First-principles data

crystal & symmetry & functional & theoretical band gap E_g [eV] \\
\hline
LaAuGe & P6̄m2 & HSE & 0.00 \\
Na₃Ac₂PuSe₆ & C2/m & HSE & 2.56 \\
Ag₃(NO₃)₂(SCN) & P1̄ & HSE & 3.40 \\
RbTlS₃ & P2₁ & HSE & 1.82 \\
Li2CrV(P2O7)2 & P1 & HSE & 3.42 \\
Pt₂Ge₃ & P6₃/mmc & r²SCAN & 0.00 \\
Rb₂NaNi₂F₇ & I4/mmm & HSE & 6.29 \\
KVCl₄ & I4̄ & HSE & 3.43 \\